the aqueous cleavage of the Si-Si bond of SiH2(OH)-SiH2PH2 (a cluster model of phosphorus-doped silicon) by HF, 3 further explicit waters, etchant at 1 mol/L, associative path by ωB97M-V/SMD//B3LYP-D4 (remark: this method missed its lab check) -> ΔG(separated reactants → reactant complex) at 25 °C 26.1 kJ/mol, relative Gibbs energy of TS1 (Si-F bond forming and H transfer, 25 °C, separated reactants taken as zero) 62.5 kJ/mol, Gibbs energy of the addition intermediate at 25 °C measured from the isolated reactants 54.5 kJ/mol, relative Gibbs energy of TS2 at 25 °C (Si-Si bond cleavage and 2 H transfers, separated reactants = 0) 83.1 kJ/mol, G_rel of the product complex (25 °C, reference: infinitely separated reactants) -96.2 kJ/mol
oxidation of the Si–Si bond in the silicon cluster model Si(SiH3)2F–SiH3 by aqueous peracetic acid, 3 additional explicit water molecules, 1 M etchant, stepwise oxidation by ωB97M-V/C-PCM//B3LYP-D4 (remark: this method missed its lab check) -> ΔG(separated reactants → reactant complex) at 25 °C 28.8 kJ/mol, Gibbs energy of the addition intermediate at 25 °C measured from the isolated reactants 60.4 kJ/mol, Gibbs free energy of TS2 (Si–O bond formation, Si–Si and O–O bond cleavage, 2 H transfers) relative to the separated reactants at 25 °C 94.8 kJ/mol, G_rel of the product complex (25 °C, reference: infinitely separated reactants) -498.2 kJ/mol
the aqueous cleavage of the Si-F bond of Si(OH)3-F by OH⁻, 3 further explicit waters, etchant at 1 mol/L, associative path by ωB97M-V/SMD//B3LYP-D4 (remark: this method missed its lab check) -> ΔG(separated reactants → reactant complex) at 25 °C -24.2 kJ/mol, G(TS1) − ΣG(isolated reactants) at 25 °C (Si–O bond formation and 2 H transfers) 23.6 kJ/mol, Gibbs energy of the addition intermediate at 25 °C measured from the isolated reactants -21.9 kJ/mol, ΔG‡(TS2) with respect to the separated reactants for Si–F bond scission at 25 °C -14.8 kJ/mol, G_rel of the product complex (25 °C, reference: infinitely separated reactants) -40.4 kJ/mol
wet-etch step in which HF and H3O⁺ in water jointly break the Y-O bond of the Y2O3 cluster model Y(OH)2(H2O)-OY(OH)2(H2O), explicit solvation by 3 extra waters, 1 molar etchant in preassociated form, bond from metal to entering group formed first by LC-ωPBE-D3(BJ)/SMD//B3LYP-D4 (remark: this method missed its lab check; includes the metal's uptake of water; the metal may hold too few waters; forms with a further bridge, which can be much lower, were left out) -> ΔG(separated reactants → reactant complex) at 25 °C -175.3 kJ/mol, first transition-state free energy referenced to the reactants at infinite separation (yttrium–fluorine bond formation, 25 °C) -153.4 kJ/mol, Gibbs energy change at 25 °C from the separated reactants to the first intermediate (bond uncleaved, metal bearing a new group other than water) -186.6 kJ/mol, G(TS2, 2 H transfers) − G(separated reactants) at 25 °C -161.8 kJ/mol, G_rel of intermediate 2 after coordination of a new non-water ligand to the metal and before bond cleavage (25 °C, reference: separated reactants) -160.3 kJ/mol, G_rel of the product complex (25 °C, reference: infinitely separated reactants) -153.9 kJ/mol
attack of aqueous F⁻, accompanied by NH4⁺, that breaks the Si–Si bond of the Si cluster model Si(OH)3-SiH3, reactants plus 3 explicit H2O, preformed etchant complex conc. 1 M, associative mechanism by LC-ωPBE-D3(BJ)/SMD//B3LYP-D4 (remark: this method missed its lab check) -> ΔG(separated reactants → reactant complex) at 25 °C 17.6 kJ/mol, first transition-state free energy referenced to the reactants at infinite separation (silicon–fluorine bond formation, 25 °C) 45.5 kJ/mol, free energy of intermediate 1 (adduct) at 25 °C with respect to the separated reactants 34.5 kJ/mol, ΔG_TS2 (Si-Si breaking, T = 25 °C, relative to the free reactants) 74.8 kJ/mol, Gibbs free energy change at 25 °C from the separated reactants to the second intermediate, with the bond broken and a new group bonded to the central atom 49.6 kJ/mol, ΔG(TS3, H transfer) vs. separated reactants at 25 °C 46.9 kJ/mol
the aqueous oxidation of the Ge-Si bond of GeH(GeH3)(SiH3)-SiH3 (a cluster model of SiGe) by H2O2, 3 further explicit waters, etchant at 1 mol/L, multistep oxidation by ωB97M-V/C-PCM//B3LYP-D4 (remark: this method missed its lab check) -> ΔG(separated reactants → reactant complex) at 25 °C 42.1 kJ/mol, ΔG of INT relative to isolated reactants at 25 °C (bond broken, vacated site empty) 110.2 kJ/mol, Gibbs energy of the second transition state relative to the separated reactants (Ge-O forms and O-O breaks, 25 °C) 131.0 kJ/mol, G_rel of the product complex (25 °C, reference: infinitely separated reactants) -375.5 kJ/mol
Si-O bond breaking by H2O in the water-solvated Si(OH)3-OSi(OH)3 cluster model of SiO2, +4 explicit H2O, pure H2O, associative by PBE0-D3(BJ)/SMD//B3LYP-D4 (remark: this method missed its lab check) -> ΔG(separated reactants → reactant complex) at 25 °C -5.5 kJ/mol, Gibbs energy of the addition intermediate at 25 °C measured from the isolated reactants 73.4 kJ/mol, G_rel of the product complex (25 °C, reference: infinitely separated reactants) 13.2 kJ/mol
aqueous Si–F bond cleavage in Si(OH)2F-F by H2O with the assistance of HF, 3 additional explicit H₂O, etchant at 1 mol L⁻¹, associative reaction path by DLPNO-CCSD(T)/CBS//B3LYP-D4 plus ωB97M-V/SMD solvation (remark: this method missed its lab check) -> ΔG(separated reactants → reactant complex) at 25 °C 18.0 kJ/mol, relative Gibbs energy of TS1 (Si-O bond forming and H transfer, 25 °C, separated reactants taken as zero) 37.4 kJ/mol, Gibbs energy of the addition intermediate at 25 °C measured from the isolated reactants 31.3 kJ/mol, free energy of the second transition state (Si–F bond breaking and 4 hydrogen transfers) with respect to the isolated reactants at 25 °C 70.7 kJ/mol, G_rel of the product complex (25 °C, reference: infinitely separated reactants) 47.5 kJ/mol
the aqueous cleavage of the Ti-N bond of TiF3-NH2 (a cluster model of the oxidised surface of a nitride of Ti) by F⁻, 3 further explicit waters, etchant at 1 mol/L, a path on which the metal first binds the new group by PBE0-D3(BJ)/SMD//B3LYP-D4 (remark: this method missed its lab check; includes the metal's uptake of water; the metal may hold too few waters) -> ΔG(separated reactants → reactant complex) at 25 °C -82.9 kJ/mol, first transition-state free energy referenced to the reactants at infinite separation (titanium–fluorine bond formation, 25 °C) -54.0 kJ/mol, intermediate free energy referenced to the free reactants (bond not yet broken, entering group other than water bonded to the metal, 25 °C) -115.3 kJ/mol, ΔG‡(TS2) with respect to the separated reactants for Ti–N bond scission at 25 °C -79.5 kJ/mol, G_rel of the product complex (25 °C, reference: infinitely separated reactants) -118.0 kJ/mol
Si–N bond cleavage by F⁻ in the silicon nitride cluster model Si(NH2)2F-NHSiH3 in aqueous solution, 1 further explicit water, etchant at 1 mol/L, associative path by DLPNO-CCSD(T)/CBS//B3LYP-D4 plus ωB97M-V/SMD solvation (remark: this method missed its lab check; with so few waters the separated reactants lie too high, so the etchant seems too reactive) -> ΔG(separated reactants → reactant complex) at 25 °C 12.7 kJ/mol, first transition-state free energy referenced to the reactants at infinite separation (silicon–fluorine bond formation, 25 °C) 26.8 kJ/mol, Gibbs energy of the addition intermediate at 25 °C measured from the isolated reactants -27.9 kJ/mol, free-energy change from the separated reactants to the second transition state (Si–N bond scission accompanied by hydrogen transfer) at 25 °C 60.0 kJ/mol, G_rel of the product complex (25 °C, reference: infinitely separated reactants) -45.3 kJ/mol
aqueous B-N scission with HF as the etching species (B(OH)2-NHSiH3 cluster for SiBN), 3 additional explicit H₂O, etchant at 1 mol L⁻¹, associative reaction path by DLPNO-CCSD(T)/CBS//B3LYP-D4 plus ωB97M-V/SMD solvation (remark: this method missed its lab check) -> ΔG(separated reactants → reactant complex) at 25 °C 24.0 kJ/mol, relative Gibbs energy of TS1 (B-F bond forming and H transfer, 25 °C, separated reactants taken as zero) 82.3 kJ/mol, free energy of intermediate 1 (adduct) at 25 °C with respect to the separated reactants 61.6 kJ/mol, G(TS2, 2 H transfers) − G(separated reactants) at 25 °C 65.8 kJ/mol, relative free energy at 25 °C of the adduct formed as the second intermediate, with the sum of the isolated reactants set to zero -1.6 kJ/mol, relative Gibbs energy of TS3 (B-N scission, 25 °C, separated reactants = 0) 14.2 kJ/mol
aqueous B-N scission with H3PO4 as the etching species (B(OH)2-NHSiH3 cluster for SiBN), 3 additional explicit H₂O, etchant at 1 mol L⁻¹, associative reaction path by ωB97M-V/SMD//B3LYP-D4 (remark: this method missed its lab check) -> ΔG(separated reactants → reactant complex) at 25 °C 24.4 kJ/mol, first transition-state free energy referenced to the reactants at infinite separation (boron–oxygen bond formation, 25 °C) 51.9 kJ/mol, Gibbs energy of the addition intermediate at 25 °C measured from the isolated reactants 7.0 kJ/mol, ΔG‡(TS2) with respect to the separated reactants for B–N bond scission at 25 °C 27.7 kJ/mol, G_rel of the product complex (25 °C, reference: infinitely separated reactants) -2.5 kJ/mol
aqueous-phase scission of the indium–nitrogen bond in In(OH)2(H2O)-NH2 (a molecular model for InN) by the OH⁻ ion, 3 additional explicit water molecules, 1 M etchant, hydrolysis by r²SCAN-D4/SMD//B3LYP-D4 (remark: this method missed its lab check; includes the metal's uptake of water; the metal may hold too few waters) -> ΔG(separated reactants → reactant complex) at 25 °C -30.3 kJ/mol, transition-state Gibbs energy with respect to the separated reactants (In–N scission, 25 °C) 0.7 kJ/mol, G_rel of the product complex (25 °C, reference: infinitely separated reactants) -3.4 kJ/mol
cleavage of the Si–C bond in Si(OH)3-CH2SiH3 (model cluster for SiC or SiCO) by aqueous OH⁻, no further explicit waters, etchant at 1 mol/L, associative path by ωB97M-V/SMD//B3LYP-D4 (remark: this method missed its lab check; with so few waters the separated reactants lie too high, so the etchant seems too reactive) -> ΔG(separated reactants → reactant complex) at 25 °C -46.5 kJ/mol, first transition-state free energy referenced to the reactants at infinite separation (silicon–oxygen bond formation, 25 °C) 10.4 kJ/mol, Gibbs energy of the addition intermediate at 25 °C measured from the isolated reactants -18.3 kJ/mol, relative free energy of TS2 at 25 °C (Si-C cleavage and H transfer, separated reactants taken as zero) 36.3 kJ/mol, G_rel of the product complex (25 °C, reference: infinitely separated reactants) -118.3 kJ/mol
the aqueous cleavage of the Al-O bond of AlF2(H2O)-OAl(OH)2(H2O) (a cluster model of Al2O3) by HF2⁻, 3 further explicit waters, etchant at 1 mol/L, a path on which the metal first binds the new group by ωB97M-V/C-PCM//B3LYP-D4 (remark: this method missed its lab check; includes the metal's uptake of water; the metal may hold too few waters; forms with a further bridge, which can be much lower, were left out) -> ΔG(separated reactants → reactant complex) at 25 °C -24.6 kJ/mol, first transition-state free energy referenced to the reactants at infinite separation (aluminum–fluorine bond formation, 25 °C) -11.6 kJ/mol, Gibbs energy change at 25 °C from the separated reactants to the first intermediate (bond uncleaved, metal bearing a new group other than water) -67.4 kJ/mol, Gibbs free energy of TS2 (Al–F bond formation with H transfer) relative to the separated reactants at 25 °C -45.7 kJ/mol, G_rel of intermediate 2 after coordination of a new non-water ligand to the metal and before bond cleavage (25 °C, reference: separated reactants) -80.9 kJ/mol, relative Gibbs energy of TS3 (Al-O scission, 25 °C, separated reactants = 0) -56.0 kJ/mol
wet-etch step in which HF and H3O⁺ in water jointly break the Si-O bond of the SiO2 cluster model SiF3-OSiH3, reactants plus 3 explicit H2O, preformed etchant complex conc. 1 M, associative mechanism by DLPNO-CCSD(T)/CBS//B3LYP-D4 plus ωB97M-V/SMD solvation (remark: this method missed its lab check) -> ΔG(separated reactants → reactant complex) at 25 °C 27.8 kJ/mol, relative Gibbs energy of TS1 (Si-F bond forming and H transfer, 25 °C, separated reactants taken as zero) 46.7 kJ/mol, free energy of intermediate 1 (adduct) at 25 °C with respect to the separated reactants 27.5 kJ/mol, ΔG‡(TS2, H transfer) measured from the separated reactants at 25 °C 41.8 kJ/mol, relative free energy at 25 °C of the adduct formed as the second intermediate, with the sum of the isolated reactants set to zero 32.7 kJ/mol, relative Gibbs energy of TS3 (Si-O scission, 25 °C, separated reactants = 0) 43.8 kJ/mol
aqueous Zr-O scission with H2SO4 as the etching species (Zr(OH)3-OZr(OH)3 cluster for ZrO2), explicit solvation by 3 extra waters, 1 molar etchant in preassociated form, bond from metal to entering group formed first by LC-ωPBE-D3(BJ)/SMD//B3LYP-D4 (remark: this method missed its lab check; includes the metal's uptake of water; the metal may hold too few waters; forms with a further bridge, which can be much lower, were left out) -> ΔG(separated reactants → reactant complex) at 25 °C -120.9 kJ/mol, first transition-state free energy referenced to the reactants at infinite separation (zirconium–oxygen bond formation, 25 °C) -93.6 kJ/mol, Gibbs energy change at 25 °C from the separated reactants to the first intermediate (bond uncleaved, metal bearing a new group other than water) -157.2 kJ/mol, G_rel of intermediate 2 after coordination of a new non-water ligand to the metal and before bond cleavage (25 °C, reference: separated reactants) -123.6 kJ/mol, relative Gibbs energy of TS3 (Zr-O scission, 25 °C, separated reactants = 0) -108.3 kJ/mol, G_rel of the product complex (25 °C, reference: infinitely separated reactants) -111.7 kJ/mol
reaction of the F⁻ anion with Si(OH)3–SnH3 (model compound for SiGeSn) that cleaves the Si–Sn linkage in water, 3 additional explicit H₂O, etchant at 1 mol L⁻¹, associative reaction path by PBE0-D3(BJ)/SMD//B3LYP-D4 (remark: this method missed its lab check) -> ΔG(separated reactants → reactant complex) at 25 °C 10.4 kJ/mol, first transition-state free energy referenced to the reactants at infinite separation (silicon–fluorine bond formation, 25 °C) 39.8 kJ/mol, free energy of intermediate 1 (adduct) at 25 °C with respect to the separated reactants 19.3 kJ/mol, Gibbs free energy change at 25 °C from the separated reactants to the second intermediate, with the bond broken and a new group bonded to the central atom -37.5 kJ/mol, ΔG(TS3, H transfer) vs. separated reactants at 25 °C 1.4 kJ/mol, G_rel of the product complex (25 °C, reference: infinitely separated reactants) -52.0 kJ/mol
cleavage of the Si–C bond in Si(OH)F2-CH2SiH3 (model cluster for SiC or SiCO) by aqueous OH⁻, 3 additional explicit H₂O, etchant at 1 mol L⁻¹, associative reaction path by ωB97M-V/SMD//B3LYP-D4 (remark: this method missed its lab check) -> ΔG(separated reactants → reactant complex) at 25 °C -29.6 kJ/mol, G(TS1) − ΣG(isolated reactants) at 25 °C (Si–O bond formation and 2 H transfers) 29.7 kJ/mol, Gibbs energy of the addition intermediate at 25 °C measured from the isolated reactants -38.2 kJ/mol, relative free energy of TS2 at 25 °C (Si-C cleavage and H transfer, separated reactants taken as zero) 89.4 kJ/mol, G_rel of the product complex (25 °C, reference: infinitely separated reactants) -112.9 kJ/mol
aqueous oxidation of the Si-Si bond of Si(OH)-Si under the dimer of a nine-atom cage cut from Si(100) and capped with H (a cluster model of silicon) by H2O2, 3 additional explicit water molecules, 1 M etchant, stepwise oxidation by ωB97M-V/SMD//B3LYP-D4 (remark: this method missed its lab check) -> ΔG(separated reactants → reactant complex) at 25 °C 19.6 kJ/mol, relative Gibbs energy of TS1 (Si-O bond forming and H transfer, 25 °C, separated reactants taken as zero) 75.9 kJ/mol, Gibbs energy of the addition intermediate at 25 °C measured from the isolated reactants 73.1 kJ/mol, Gibbs free energy of TS2 (Si–O bond formation, Si–Si and O–O bond cleavage, 3 H transfers) relative to the separated reactants at 25 °C 90.1 kJ/mol, G_rel of the product complex (25 °C, reference: infinitely separated reactants) -489.0 kJ/mol
the aqueous cleavage of the Si-O bond of Si(CH3)2(CH2OC(O)(C(CH3)(=CH2)))-OCH3 by OH⁻, 3 further explicit waters, etchant at 1 mol/L, associative path by ωB97M-V/SMD//B3LYP-D4 (remark: this method missed its lab check) -> ΔG(separated reactants → reactant complex) at 25 °C 26.0 kJ/mol, first transition-state free energy referenced to the reactants at infinite separation (silicon–oxygen bond formation, 25 °C) 51.5 kJ/mol, Gibbs energy of the addition intermediate at 25 °C measured from the isolated reactants 38.7 kJ/mol, ΔG‡(TS2) with respect to the separated reactants for Si–O bond scission at 25 °C 45.6 kJ/mol, G_rel of the product complex (25 °C, reference: infinitely separated reactants) -0.8 kJ/mol
rupture of the Si–N bond of Si(NHSiH3)3-NH2 (a model cluster for silicon nitride) by a water molecule with the aid of the F⁻ anion in aqueous solution, 3 additional explicit H₂O, etchant at 1 mol L⁻¹, associative reaction path by PBE0-D3(BJ)/SMD//B3LYP-D4 (remark: this method missed its lab check) -> ΔG(separated reactants → reactant complex) at 25 °C 18.6 kJ/mol, first transition-state free energy referenced to the reactants at infinite separation (silicon–oxygen bond formation, 25 °C) 99.6 kJ/mol, Gibbs energy of the addition intermediate at 25 °C measured from the isolated reactants 13.1 kJ/mol, G_rel of the product complex (25 °C, reference: infinitely separated reactants) -29.7 kJ/mol
the aqueous oxidation of the Si-Si bond of Si(SiH3)(PH2)(OH)-SiH3 (a cluster model of silicon with phosphorus) by H2O2, 3 further explicit waters, etchant at 1 mol/L, multistep oxidation by ωB97M-V/C-PCM//B3LYP-D4 (remark: this method missed its lab check) -> ΔG(separated reactants → reactant complex) at 25 °C 26.2 kJ/mol, G(TS1) − ΣG(isolated reactants) at 25 °C (Si–O bond formation and 2 H transfers) 118.0 kJ/mol, Gibbs energy of the addition intermediate at 25 °C measured from the isolated reactants 77.2 kJ/mol, Gibbs free energy of TS2 (Si–O bond formation, Si–Si and O–O bond cleavage, 2 H transfers) relative to the separated reactants at 25 °C 90.6 kJ/mol, G_rel of the product complex (25 °C, reference: infinitely separated reactants) -511.5 kJ/mol
aqueous Si(SiH3)3-H + NH2O⁻ reaction (Si-H cleavage, Si cluster model), 3 additional explicit H₂O, etchant at 1 mol L⁻¹, associative reaction path by PBE0-D3(BJ)/SMD//B3LYP-D4 (remark: this method missed its lab check) -> ΔG(separated reactants → reactant complex) at 25 °C 31.9 kJ/mol, first transition-state free energy referenced to the reactants at infinite separation (silicon–oxygen bond formation, 25 °C) 35.4 kJ/mol, Gibbs energy of the addition intermediate at 25 °C measured from the isolated reactants 16.5 kJ/mol, free energy of the second transition state (Si–H bond breaking and hydrogen transfer) with respect to the isolated reactants at 25 °C 79.5 kJ/mol, G_rel of the product complex (25 °C, reference: infinitely separated reactants) -16.6 kJ/mol